Calculated properties

TiSi2 (Fddd), randomly placed Rh atoms on Ti sites, 2.9 per 100 lattice sites, or 9% of the Ti sites, atoms at rest, averaged over directions
functional: r2SCAN + Kubo-Greenwood on PBEsol geometries
residual resistivity ρ_0: 114 uOhm cm
ratio of residual resistivity ρ_0 to defect content: 40 μΩ cm per % of sites

Si–Ge bond-breaking reaction in the etching of SiGe by aqueous OH⁻ with N(CH3)4⁺, modeled by the SiH2(OH)-GeH3 cluster, extra explicit H2O: 3, etchant: 1 mol/L, preassociated, mechanism: associative
functional: PBE0-D3(BJ)/SMD//B3LYP-D4
remark: this method missed its lab check; the change with temperature is unreliable; ωB97M-V's barriers for Ge and SiGe are far above those from measured etch rates
base-10 logarithm of the per-bond Eyring rate in s⁻¹ at 80 °C and a pre-associated etchant concentration of 1 mol L⁻¹: 5.1

C on O's site with added H near the interface of amorphous SiO2 on amorphous InGaZnO4 (model 2), 1.7 Å into the amorphous SiO2 from interface 1
functional: hybrid DFT (HSE06)
remark: one site in one model; a metastable level; the passivant doesn't stay bonded at the defect; includes a wider rearrangement of the stack; an unsure charge correction; this method missed its lab check
(+4/+3) charge transition level above the a-InGaZnO4 VBM: 2.02 eV

the gas-phase dissociative ionization e⁻ + Zr(OMe)4(NCMe) → Zr(OMe)4 + MeCN⁺ + 2 e⁻, NCMe: acetonitrile
functional: r2SCAN-D4//ωB97X-D3(BJ)
remark: not checked against measurements
0 K thermochemical threshold energy: 11.99 eV

Cu on Ga's site near the interface of amorphous Al2O3 on amorphous InGa3Zn2O8, 0.4 Å into the amorphous InGa3Zn2O8 from interface 1, at a site bonded to 4 O
functional: hybrid DFT (HSE06)
remark: one site in one model; its depth differs with its charge; this method missed its lab check
Fermi-contact term A_iso for O-17, atom of highest spin density, q = +3: -51.7 MHz

LaF3(0001) facet, ligand transfer F* + TiCl4 → Cl* + TiFCl3, which hands Cl to a top La atom (originally bonded to 9 F; already with 1 Cl in place of as many F), cell area 1.33 nm²
functional: transition-state theory on RPBE//r2SCAN+rVV10
remark: r2SCAN+rVV10 missed its lab check on barriers; a lower path may exist; other bonds change too
lg(r/s⁻¹) per free surface site at 250 °C, starting from the gas at a pressure of 1 Torr: -7.9
lg(r/s⁻¹) per free surface site at 350 °C, starting from the gas at a pressure of 1 Torr: -6.5

non-crystalline In–Ga–Zn oxide with [In]:[Ga]:[Zn] = 2:1:2, O atom (bonded to 1 In and 2 Ga; 2.79 Å from the defect) at two interstitial H from a split H2 (charge 0; as one H on metal and a hydroxyl; the metals nearest to either H are In at 1.9 Å, Zn at 2.4 Å, Zn at 2.4 Å, Zn at 2.5 Å and Zn at 2.5 Å)
functional: DFT (r2SCAN)
remark: not checked against measurements; a learned potential made the glass; with the core hole its sign may differ
initial-state O 1s core-level binding energy shift relative to the O average in the defect-free film: 0.03 eV
initial-state oxygen 1s core-electron binding energy minus that of the same atom without the defect: -0.26 eV

clean Cu(100) surface, Hf atom (bonded to 3 N and 5 C) of intact adsorbed HfCp(NMe2)3, 0.99 nm⁻² coverage
functional: r2SCAN ΔSCF on r2SCAN+rVV10 geometries
remark: not checked against measurements; less sure for a transition metal in a compound
core-level Hf 4f7/2 binding-energy shift (relative to Hf bonded to 3 N and 5 C in gaseous HfCp(NMe2)3, after adding the adsorbate-free surface's work function): 0.52 eV
initial-state part of the Hf 4f7/2 shift (relative to Hf bonded to 3 N and 5 C in gaseous HfCp(NMe2)3, after adding the adsorbate-free surface's work function): 2.77 eV
final-state (screening) part of the Hf 4f7/2 shift (relative to Hf bonded to 3 N and 5 C in gaseous HfCp(NMe2)3, after adding the adsorbate-free surface's work function): -2.25 eV

gaseous Rh(CO)2(NO), name: dicarbonyl(nitrosyl)rhodium
functional: G0W0@ωB97X-D3(BJ)//ωB97X-D3(BJ)
remark: not checked against measurements
ionisation energy of occupied level 7, counted from the highest, degenerate levels grouped: 16.9 eV
ionisation energy of occupied level 8, counted from the highest, degenerate levels grouped: 17.9 eV
ionisation energy of occupied level 9, counted from the highest, degenerate levels grouped: 19.3 eV
ionisation energy of occupied level 10, counted from the highest, degenerate levels grouped: 22.4 eV
ionisation energy of occupied level 11, counted from the highest, degenerate levels grouped: 35.3 eV
ionisation energy of occupied level 12, counted from the highest, degenerate levels grouped: 36.9 eV

amorphous In-Ga-O with In:Ga = 1:5, O atom (bonded to 3 Ga; 2.76 Å from the defect) at an O vacancy holding one H (charge -1; as H on metal; the missing O was bonded to 3 Ga; nearest metals Ga at 2.0 Å, Ga at 2.2 Å, Ga at 2.2 Å, Ga at 3.4 Å and In at 3.5 Å)
functional: LAK on r2SCAN geometries
remark: such values missed their lab check; a learned potential made the glass; it may ionize in a larger cell; metals trap two of the electrons, and in HSE06 such forms are almost never as stable as charge +1
C_Q(¹⁷O): 4.46 MHz

F_O defect in a-In-Ga-O (In/Ga = 3/1), at an O position whose bonds measured 1.89 and 1.98 Å to Ga and 2.15 and 2.45 Å to In before the defect was created
functional: DD-PBE0
remark: a learned potential made the glass; not checked against measurements; one site in one model; includes a lasting rearrangement of the glass
Fermi level, counted upwards from the conduction band minimum, at which the ion takes two electrons and parts into a neutral O vacancy and a distant ion (charge +1): 0.80 eV

the gas-phase ligand exchange ZnH(C2H5) + SiH4 → ZnH2 + SiH3CH2CH3
functional: PW6B95-D3(BJ)//ωB97X-D3(BJ)
remark: not checked against measurements
enthalpy barrier at 298 K with respect to the free reactants on the singlet potential energy surface: 120.8 kJ mol⁻¹

reaction ZrBr4(g) + 13/6 [AlI3]2(g) + 13/2 H2(g) → ZrAl3(s) + 4/3 AlBr3(g) + 13 HI(g)
functional: r2SCAN+rVV10//rev-vdW-DF2
remark: this method missed its lab check, putting depositions too far uphill
reaction energy from total electronic energies: 14.36 eV
reaction Gibbs energy at 200 °C with all gaseous species at partial pressures of 1 bar: 10.61 eV
reaction Gibbs energy at 300 °C with all gaseous species at partial pressures of 1 bar: 9.93 eV
reaction Gibbs energy at 400 °C with all gaseous species at partial pressures of 1 bar: 9.26 eV

gaseous InClI, name: chloroiodoindium
functional: binary-encounter-Bethe (BEB) theory on G0W0 levels//ωB97X-D3(BJ)
remark: not checked against measurements
electron-impact total ionization cross section (TICS) at 10 eV: 0.155 Å²
electron-impact total ionization cross section (TICS) at 12 eV: 1.27 Å²
electron-impact total ionization cross section (TICS) at 15 eV: 3.73 Å²
electron-impact total ionization cross section (TICS) at 20 eV: 6.98 Å²
electron-impact total ionization cross section (TICS) at 30 eV: 10.7 Å²
electron-impact total ionization cross section (TICS) at 50 eV: 13.2 Å²

gaseous RuH, name: ruthenium monohydride
functional: binary-encounter-Bethe (BEB) theory on Hartree-Fock orbitals with an ωB97M-V threshold
remark: not checked against measurements; its ionization threshold is unsure
ionization rate constant K_iz for Maxwellian electrons at T_e = 2 eV: 5.9e-16 m³/s
ionization rate constant K_iz for Maxwellian electrons at T_e = 3 eV: 3.4e-15 m³/s

amorphous In-Ga-Zn oxide (In:Ga:Zn = 5:1:6), In atom (with a share of the trapped electrons; neighbours O at 2.12, 2.24, 2.33 and 2.45 Å; nearest metal In at 2.99 Å; 2.13 Å from the defect) at an O vacancy holding one H (charge -1; as H on metal; the missing O was bonded to 4 In; nearest metals In at 1.5 Å, In at 2.1 Å, In at 2.2 Å, In at 2.5 Å and Zn at 3.7 Å)
functional: HSE06 ΔSCF on r2SCAN geometries
remark: not checked against measurements; a learned potential made the glass; it may ionize in a larger cell; metals trap two of the electrons, and in HSE06 such forms are almost never as stable as charge +1; without the cell's charged background, about 0.2 eV higher per unit of positive charge
In 3d BE shift vs. mean In BE of the defect-free film: -0.62 eV

amorphous Ga-Zn-O with Ga:Zn = 1:2, O atom (bonded to 2 Ga and 2 Zn; 2.79 Å from the defect) at an O vacancy holding one H (charge +1; as H on metal; the missing O was bonded to 1 Ga and 2 Zn; nearest metals Ga at 1.7 Å, Zn at 2.0 Å, Zn at 2.1 Å, Ga at 3.0 Å and Zn at 3.4 Å)
functional: DFT (r2SCAN)
remark: not checked against measurements; a learned potential made the glass; without the cell's charged background, about 0.2 eV higher per unit of positive charge; with the core hole its sign may differ
initial-state O 1s core-level binding energy shift relative to the O average in the defect-free film: 0.95 eV
initial-state oxygen 1s core-electron binding energy minus that of the same atom without the defect: 0.14 eV

2H-tungsten disulfide (P63/mmc), interstitial H atom complexed with a Cl-for-S substitution, 2H polytype, at the measured lattice, charge -1, Cs symmetry, local vibrational mode: the highest of 5, mainly a stretch of W-H
functional: RPBE
ν_harm: 1370 1/cm

interstitial N at the (114)[1-10] symmetric tilt grain boundary in C11b WSi2, 1 solute atom per 0.82 nm²
functional: RPBE
remark: not checked against measurements
solute-induced change in the work of separation per solute atom in the Rice-Wang model, solute staying where cleavage leaves it (negative = embrittling): -1.67 eV

reaction Ni(dmap)2* → Ni(dmap)* + dmap* on Ni/Si-terminated NiSi(111) precovered with 7.8 Ni per nm², 1.54 nm² cell, dmap: 1-dimethylamino-2-propoxide
functional: rev-vdW-DF2
remark: this method missed its lab check on clean surfaces' barriers; the barrier may be too high, as the path starts above the reactants' lowest state; DFT didn't follow the whole path
activation energy from the adsorbed reactant: 0.38 eV
TS energy vs. gas-phase reactant: -2.88 eV

hydroxylated α-cristobalite SiO2(101) (single silanols, 4.9 OH/nm²), C atom (in a molecule with no bond to the surface; bonded to 3 H and C; one of 3 alike) of intact adsorbed tBuOH, 0.61 nm⁻² coverage
functional: r2SCAN ΔSCF on r2SCAN+rVV10 geometries
remark: not checked against measurements
core-level C 1s binding-energy shift (relative to C bonded to 3 H and C in gaseous tBuOH): 0.14 eV
initial-state part of the C 1s shift (relative to C bonded to 3 H and C in gaseous tBuOH): 0.71 eV
final-state (screening) part of the C 1s shift (relative to C bonded to 3 H and C in gaseous tBuOH): -0.57 eV

GaP (F-43m), Te on P's site at the P core of the Lomer edge dislocation, Burgers vector 1/2⟨110⟩, line along ⟨110⟩, glide plane (001), core structure: 5/7 ring, one defect per 15.4 Å of line
functional: HSE06 on r2SCAN geometries
remark: the same calculation in r2SCAN missed its lab check in Si; may be much too strong, as the cell's other dislocations add to the shear; includes the potential of a charged line, which depends on the cell; the crystal between the cell's cores is strongly sheared
defect–dislocation binding energy at E_F = E_V + 1.59 eV, positive for attraction: 0.68 eV

clean Co(0001) surface, surface Co atom (bonded to 9 Co, and to C of the adsorbate; 0.1 Å above the adsorbate-free surface's top heavy atom; one of 3 alike) beside reacted AlHMe2 (split into CH3Al (on Co), H (on Co) and CH3 (on Co)), 1.19 nm⁻² coverage
functional: r2SCAN ΔSCF on r2SCAN+rVV10 geometries
remark: its lab check passed, but had no case like this; its calibration, in a metal, may not carry over; other products may be lower; about the mean of a spin-split line
E_B(Co 2p3/2) (E_F = 0, calibrated to one experimental line): 778.40 eV

hydroxyl-terminated bixbyite In2O3(111) with 3.4 bridging OH groups per square nanometer, S atom (in SH; bonded to H, and to 2 In of the surface) of the adsorbed product of the step OH* + H2S → SH* + H2O, 0.56 nm⁻² coverage
functional: HSE06 ΔSCF on r2SCAN+rVV10 geometries
remark: its lab check passed, but had no case like this; the product may have lower forms
binding energy E_b of the sulfur 2p3/2 level with respect to the vacuum level of the surface without adsorbates (calibrated to one measured line): 166.47 eV